Simulation summary

compound, space group, case, functional, remark, result
hexagonal GaNiTa, P-62m, -, WC, -, density of states within about 0.2 eV of the Fermi level 0.480 states/eV per atom
GdAlH6, R-3m, -, HSE06, doubtful: it includes the strain energy of another functional's geometry, formation energy -0.3 eV/atom
LaSc4Ga5, P4/mmm, -, HSE06, -, density of states within about 0.2 eV of the Fermi level 0.310 states/eV per atom
thortveitite-type magnesium pyroarsenate, C2/m, -, r²SCAN, -, formation energy -2.1 eV/atom
MgScAu4Zn2, R-3m, R-3m order with 50% unlike pairs, LDA, doubtful: it includes the strain energy of another functional's geometry, energy relative to the R-3m order with 100% unlike pairs 34.91 meV/atom
half-Heusler BiPdGd, -, -, PET-OMat-S (machine-learned potential), -, volume 26 Å³/atom
trigonal ZrHf4S9Te, P3m1, "(0001) biaxial strain, ε = +1%", HSE06+D3(BJ), -, theoretical band gap 0.0 eV
triclinic Pt4Cr, P-1, "(100) biaxial strain, ε = -3.6%", PBEsol+SOC, -, "density of states within about 0.4 eV of the Fermi level 1.121 states/eV per atom; largest spin moment on one atom 2.049 μB; largest orbital moment on one atom, in size 0.118 μB"